DFT results

[r2SCAN] lithium aluminum gallium oxide (Li₃Al₂GaO₆) [Cm]: V/N = 10 Å3/atom
[r2SCAN] Cu-Al compound Cu₃Al [Pm3̄n], Pb atom occupying an Al lattice site (Pb(Al)), sublattice concentration 1/8: energy of substitution = 1.5 eV
[r2SCAN] 2H-WS₂, neutral S interstitial (Sᵢ), W-rich limit, 24-atom supercell (remark: doubtful: it includes the strain energy of another functional's geometry): defect formation energy = 4.7 eV
[HSE06] cesium silver niobium sulfide (Cs₂AgNbS₄) [Fddd], (010) slab, 7.0 Å slab: surface formation energy = 0.2 J m⁻²